Simulation summary

compound, symmetry, system, theory, remark, result
Cl_S point defect in suspended monolayer GaS, -, -, HSE06 hybrid DFT, "such sites, shapes and spins missed their lab check", "spin magnetic moment per supercell, charge state +1 0.0 Bohr magnetons; Cl–Ga bond length to the nearest neighbor (q = +1) 2.51 Å; Cl Bader charge, charge state +1 -0.63 e; spin magnetic moment per supercell, charge state 0 1 Bohr magnetons; Cl–Ga bond length to the nearest neighbor (q = 0) 2.38 Å; Cl Bader charge, charge state 0 -0.63 e"
the gas-phase dissociative electron attachment e⁻ + RuClBr2 → RuClBr + Br⁻, -, -, ωB97M-V//ωB97X-D3(BJ), not checked against measurements, thermochemical threshold at 0 K -1.48 eV
"aqueous conversion of [Y(C6H4O2)(H2O)7]⁺ (capped square antiprismatic, singlet, ligand bound by 2 phenolic O) to [Y(C6H4O2)(H2O)5]⁺ (pentagonal bipyramidal, singlet, ligand bound by 2 phenolic O)", -, "balanced by liquid water; ligand, in any protonation state: catecholate", r2SCAN-D4/SMD//B3LYP-D4 with no outer waters, not checked against measurements, Gibbs energy change under standard-state conditions at 25 °C -8.1 kJ mol⁻¹
"indium gallium oxide (amorphous, 1 In per 1 Ga)", -, "O atom (bonded to 2 Ga; to 1 In and 2 Ga without the defect; 1.80 Å from the defect) at interstitial H (charge -1; as a hydroxyl; nearest metals Ga at 2.5 Å, In at 2.7 Å, Ga at 2.8 Å, In at 3.1 Å and Ga at 3.3 Å)", LAK on r2SCAN geometries, "such values missed their lab check; a learned potential made the glass; it may ionize in a larger cell; metals trap two of the electrons, and in HSE06 such forms are almost never as stable as charge +1; includes a lasting rearrangement of the glass", electric quadrupole coupling constant C_Q of the O-17 nucleus 4.20 MHz
Cl in the core of the Σ13 (510)[001] STGB in FCC Cu, -, "solute in place of Cu, solute density per area 1.02 nm⁻²", PBEsol + Landauer transport, the same calculation in r2SCAN missed its lab check on pure metals' clean boundaries; may not be converged, additional specific resistance due to the solute 0.132 fΩ m²; specific resistance 0.244 fΩ m²; mean electron reflection probability 21.6 %; area-normalized Landauer conductance 0.8871 ×10¹⁵ S/m²
polar Pca2₁ phase of Hf₀.₅Zr₀.₅O₂ with 3.12 cat.% Ga and 3.12 cat.% Ta, -, "unstressed, a single quasi-random Hf₁₅Zr₁₅GaTaO₆₄ supercell, uniform P reversal in which polar and spacer layers trade places", r2SCAN meta-GGA, not checked against measurements; another path to the same state is lower, switching barrier E_b 48.6 meV per formula unit
gas-phase ion-pair formation e⁻ + GeMe2I → GeMe2⁺ + I⁻ + e⁻, -, -, CCSD(T)//ωB97X-D3(BJ), not checked against measurements, thermochemical threshold at 0 K 6.85 eV
rock-salt Al₀.₈₃Sc₀.₁₇N doped with 8.33 at.% Lu (cation basis), -, "relaxed lattice parameters and positions (zero stress), one Al₃₆Sc₈Lu₄N₄₈ SQS, no configurational averaging", r2SCAN+rVV10, -, effective coordination of N atoms 5.8; average length of bonds to N 2.085 Å
HNMe2 adsorbed on bare Cu2O(111), -, "coverage 0.81 per nm², intact", HSE06-D3//r2SCAN+rVV10, -, adsorbate binding energy E_b (more negative = stronger binding) -1.94 eV
pre-reactive complex in the gas-phase reaction of MoOF₄ with Si(OCH₃)(OSiH₃)₃ to give MoO(CH₃O)F₃ and SiF(OSiH₃)₃, -, singlet; second reactant: a molecular model of a methoxy group; surface modeled: silica, ωB97X-D3(BJ), -, Si-F bond distance (bond that forms during the reaction) 3.00 Å; Mayer bond order of the Si–F bond formed in the reaction 0.00
gaseous SFBr, -, name: bromofluorosulfur, r2SCAN-D4//ωB97X-D3(BJ), not checked against measurements, vertical ionization potential 9.34 eV; vertical electron affinity EA_v 0.41 eV; EA_ad 2.12 eV; anion vertical electron detachment energy (VEDE) 3.27 eV
polar orthorhombic (Pca21) Hf0.5Zr0.5O2 with Ga on 12.5% of the cation sites and Ta on 12.5% of the cation sites, -, "stress-free, one quasi-random Hf12Zr12Ga4Ta4O64 cell, uniform polarization reversal with oxygen crossing the cation planes, through Pbcm", DFT (PBEsol), not checked against measurements, "switching barrier E_b 134.4 meV per formula unit; energy difference between the reversed and initial states at fixed dopant positions 1.8 meV per formula unit; spontaneous polarisation along c, taken as half the switched charge 78.6 μC cm⁻²"
hydrogen interstitial (H_i) in a-In-Ga-Zn-O with In:Ga:Zn = 4:1:1, -, independent structural model 4 with 174 atoms, r2SCAN meta-GGA, a learned potential made the glass; not checked against measurements; the RPA puts such levels lower in energy; the trap may ionise in a larger cell, E_C − ε(+1/-1) with each charge state at its lowest-energy site -1.06 eV
H-covered Si(001)-2×1, -, "reaction SnCl4(g) + H* → SnCl3* + HCl(g) (exchange with a surface group; the two bonds swap partners) at a surface Si atom, 2.36 nm² cell", r2SCAN+rVV10, -, ZPE correction to the adsorption energy of the unreacted adsorbed state 0.01 eV
titanium–krypton neutral-atom pair in isolation, -, "lowest electronic state found, unrestricted calculation", scalar-relativistic r2SCAN, -, expectation value of the total spin-squared operator S² at r = 0.6 Å 0.00; expectation value of the total spin-squared operator S² at r = 0.7 Å 2.00; expectation value of the total spin-squared operator S² at r = 0.8 Å 2.01; expectation value of the total spin-squared operator S² at r = 0.9 Å 2.01; expectation value of the total spin-squared operator S² at r = 1 Å 6.01; expectation value of the total spin-squared operator S² at r = 1.1 Å 12.01
a-In–Ga–Zn–O with cation ratio In:Ga:Zn = 1:3:2, -, "O atom (bonded to 2 Ga and 1 Zn at 1.85 to 1.93 Å), undefected host, quenched structure no. 7", r2SCAN with semicore states, such values missed their lab check; a learned potential made the glass, electric quadrupole coupling constant C_Q of the O-17 nucleus 5.46 MHz
the reactant complex of the gas-phase reaction WCl5 + B(OH)(OSiH3)2 → W(OB(OSiH3)2)Cl4 + HCl, -, doublet; second reactant: a molecular model of boron's hydroxyl; surface modeled: silica, ωB97X-D3(BJ), -, ΔS with respect to the free reactants at 298 K and 1 bar -170.2 J/(mol K); Hirshfeld charge of the first reactant fragment -0.15 e; net spin population on the first reactant fragment 0.98
"Mg:Hf₀.₅Zr₀.₅O₂ in the antipolar Pbca phase, 3.12 cation% Mg, with compensating V_O on 1.56% of O sites", -, "lattice-matched to the polar phase's (111) plane under +1% biaxial strain, own minimum-energy orientation, cation disorder from a single Zr₁₆Hf₁₅MgO₆₃ SQS", r2SCAN+rVV10, -, effective coordination of Mg atoms 5.9; average length of bonds to Mg 2.144 Å; effective coordination of Hf atoms 6.7; average length of bonds to Hf 2.136 Å; effective coordination of Zr atoms 6.8; average length of bonds to Zr 2.157 Å
ZrSiO4, I41/amd, "P migration by the interstitial mechanism, path: the lowest for long-range travel along one line, charge -1", HSE06 hybrid DFT, a rival form or path lies close; not checked against measurements, "migration volume ΔV_m = ∂E_m/∂P -0.3 Å3; ∂E_m/∂ε_biax in the (001) plane, tensile strain positive -56 meV/%; (∂E_m/∂ε)_min over orientations, uniaxial stress along [100], tension positive -89 meV/%; max. dE_m/dε over orientations (uniaxial stress ∥ [100], tensile ε > 0) 35 meV/%"
Ni₅Al₃, "Cmmm, orthorhombic", "Niᵢ, Ni-Ni split interstitial at Ni site, oriented near ⟨010⟩, cell with a < b", RPBE + dilute-defect thermodynamics with r2SCAN vibrations, not checked against measurements, "log₁₀ of the thermal-equilibrium defect concentration per lattice site at 400 °C at exact stoichiometry -22.6; log10 c_eq (per lattice site) at 400 °C, Al-rich by 0.2 at.% -23.0; log10 c_eq (per lattice site) at 400 °C, Ni-rich by 0.2 at.% -22.2"
a-In–Ga–Zn–O with cation ratio In:Ga:Zn = 2:1:1, -, "O atom (bonded to 2 Ga and 1 Zn; 3.20 Å from the defect) at interstitial H (charge -1; as a hydroxyl; nearest metals Ga at 2.4 Å, In at 2.5 Å, In at 2.6 Å, Zn at 2.7 Å and In at 3.0 Å)", r2SCAN meta-GGA, "such values missed their lab check; a learned potential made the glass; it may ionize in a larger cell; metals trap two of the electrons, and in HSE06 such forms are almost never as stable as charge +1", electric quadrupole coupling constant C_Q of the O-17 nucleus 4.71 MHz; η (EFG) 0.85
Ni2Si, Pnma, stoichiometric crystal, r2SCAN + transition-state theory with r2SCAN vibrations, this method missed its lab check on diffusion in compounds; a lower path may exist, "-d ln D/d(1/k_BT) at 300 °C, D being the net-transport (not tracer) diffusivity of Ni along a 2.25 eV; log₁₀ of the a-axis Ni diffusivity for net mass transport (not the tracer diffusivity) in cm²/s at 100 °C -32.2; log₁₀ of the a-axis Ni diffusivity for net mass transport (not the tracer diffusivity) in cm²/s at 300 °C -21.6; log₁₀ of the a-axis Ni diffusivity for net mass transport (not the tracer diffusivity) in cm²/s at 400 °C -18.6; pre-exponential factor of the net-transport (not tracer) diffusion coefficient of Ni along a 0.02 cm²/s; V_a of D_Ni parallel to the a-axis (net-transport diffusivity, not tracer) 0.87 atomic volumes"
rutile TiO₂ supercell (8 formula units) with 1 Al substituting for Ti and 1 F for O, -, "most energetically favorable configuration examined, (101) film epitaxially constrained to the MoO₂ lattice, symmetry P1, ideal rutile parent-cell axes", r2SCAN+rVV10, not checked against measurements; for one orientation of the dopants, unit-cell dimension a 4.633 Å; unit cell parameter b 4.848 Å; lattice constant c 2.907 Å; V per formula unit 32.60 Å3; maximum angular distortion of the unit cell from 90° 2.8 °
*SiCl₄ → *SiCl₃ + *Cl over Ir(111), -, -, RPBE//rev-vdW-DF2, the saddle is mainly another motion than the bond's breaking, transition-state energy referenced to the vapour-phase reactant 1.46 eV
"detachment of PF₃ from surface-bound Rh(PF₃), with both PF₃ and Rh staying adsorbed, on Rh(211)", -, -, rev-vdW-DF2, "this method missed its lab check; no saddle, as the path falls straight to the products", "activation energy along the proposed path, from the adsorbed reactant 0.11 eV"
ScAl, Pm-3m, Sc-Al divacancy, PBEsol + transition-state theory with r2SCAN vibrations, the same calculation in r2SCAN missed its lab check on diffusion in compounds, "log₁₀ of the defect's own diffusivity (cm²/s, not multiplied by defect concentration) at 300 °C -12.3"
clean molybdenum (110) surface, -, "bis(ethylcyclopentadienyl)ruthenium adsorbed on a full inhibitor layer of trimethoxy(propyl)silane (bound by Si(nPr)(OMe)3 → SiC5H13O2* + CH2O* + ½ H2; 2.0 per nm²), less one molecule per cell,, supercell area of 1.54 nm²", r2SCAN+rVV10, -, minimum interatomic distance between H of the adsorbed molecule and Mo of the substrate surface 1.88 Å; minimum interatomic distance between Ru of the adsorbed molecule and Mo of the substrate surface 2.63 Å; height of the precursor Ru atom above the topmost heavy atom of the undisturbed layer -3.3 Å; Bader charge of the adsorbate -0.87 e
unsupported 6-cation-layer Hf₀.₅Zr₀.₅O₂ (110) slab cleaved from the tetragonal P42/nmc phase, -, "Miller indices referred to a 3.6 × 3.6 × 5.2 Å cell, alternating Hf and Zr planes, 1 H₂O adsorbed per 26 Å² cell on each surface", one-shot HSE06 on r2SCAN+rVV10 orbitals and geometries, not checked against measurements, energy of the parent bulk crystal relative to the bulk monoclinic (P21/c) phase 125.9 meV per cation
wurtzite ZnO, P63mc, "Cu on Zn's site next to a vacancy of Zn, charge 0, spin 3/2, about C1 symmetry, nucleus: Zn with 4 O at 1.94 to 2.00 Å, 5.63 Å from the atom with the most spin", DD-PBE0 on HSE06 geometries, sensitive to the k-mesh, ⁶⁷Zn electric quadrupole coupling e²qQ/h 17.1 MHz; atomic spin population (Voronoi partitioning) 0.005 electrons
hydrolysis of the Ge-Ge bond in GeH(GeH₃)₂-GeH₃ (a cluster model of germanium) in aqueous solution, -, "model with 3 extra explicit waters, reacting directly in pure water without forming an adduct", PBE0-D3(BJ)/SMD//B3LYP-D4, "this method missed its lab check; in ωB97M-V/SMD it lies below a neighboring minimum, so is no barrier from that side", "TS2 free energy referenced to the free reactants (H-transfer step, T = 25 °C) 154.0 kJ mol⁻¹; Gibbs free energy of TS3 (H transfer) relative to the separated reactants at 25 °C 149.2 kJ mol⁻¹"
"amorphous Si₃N₄, surface groups: 4.3 NH₂/nm² + 4.3 NH/nm²", -, "reaction [CH3O3S]* + Hf(NMe2)4 → NMe2* + [CH3O3S]Hf(NMe2)3 (Hf(NMe2)4 = tetrakis(dimethylamido)hafnium) at a full inhibitor layer of methanesulfonic acid (bound by MeSO3H + NH2* → CH3SO3* + NH3; 3.4 per nm²), supercell area of 1.16 nm²", optB88-vdW//r2SCAN+rVV10, not checked against measurements; a higher saddle may lie on the way; an unconfirmed saddle; its edge-sharing tetrahedra may be unusually reactive; one patch of a glass that a learned potential made; the slab has a lower form, apparent activation energy relative to the separated reactants 2.65 eV; activation energy from the adsorbed state 3.67 eV
gas-phase dissociation W(CO)4(NCMe)⁻ → W(CO)4⁻ + MeCN, -, NCMe: acetonitrile, ωB97M-V//ωB97X-D3(BJ), not checked against measurements, ΔE of dissociation at 0 K 0.82 eV